Computed values

r2SCAN+rVV10 predicts that triclinic C15H16N2 in P-1, no. 2 has an energy spacing of the two uppermost valence bands of 0.08 eV.

r2SCAN+rVV10 shifted to the HSE06 gap gives orthorhombic Ca4Sb3 in Pbam, no. 55 an a-axis refractive index at 589 nm of 4.13, a refractive index n along [010] at λ = 589 nm of 4.43 and an index of refraction along c at a wavelength of 589 nm of 4.37.

r2SCAN predicts that orthorhombic CdAuCa in Pnma, no. 62 has a hyperbolic bandwidth of 0.00 eV and an average interband dielectric loss factor ε″ over the 800–2500 nm band of 35.

r2SCAN gives Ca2Pd3Ag in P63/mmc a small-sphere absorption in water over the 400–700 nm range of 20 μm²/μm³ and a small-sphere absorption in water over the 700–1350 nm range of 6.3 μm²/μm³.

r2SCAN predicts that orthorhombic CoPuC2 in Amm2, no. 38 has a formation energy per atom of -0.22 eV per atom.

r2SCAN+U predicts that tetragonal Ni(VO)2(PO4)2·4H2O in I4/m, no. 87 has a TCW of 44 K.

r2SCAN+rVV10 gives C16H14F3NO3 in P-1 a computed bandgap of 3.57 eV.

r2SCAN gives ZrCoBN in P4/nmm a small-sphere absorption in water over the 400–700 nm range of 14 μm²/μm³ and a small-sphere absorption in water over the 700–1350 nm range of 7.4 μm²/μm³.

r2SCAN predicts that tetragonal Fe3V2Ti in P4/mmm, no. 123 has a bulk resistivity times mean free path along the axis where the product is largest of 9.65 ×10⁻¹⁶ Ω m² and a transport spin polarization of 49 %.

r2SCAN gives orthorhombic Ni2GeSe4 in Pnma, no. 62 a magnetic moment of 0.00 μ_B/atom.

r2SCAN+rVV10 predicts that RbK2In3Br6 in C2/m has an electron effective mass along an axis tilted 20 degrees from [101] of 0.39 m_e, an electron effective mass along b of 0.40 m_e and an electron effective mass along an axis tilted 21 degrees from [10−1] of 0.66 m_e.

r2SCAN predicts that hexagonal Mo4Zr9O3 in P63/mmc, no. 194 has an interband contribution to ε2 at 3 eV of 18 and an interband contribution to ε2 at 5 eV of 10.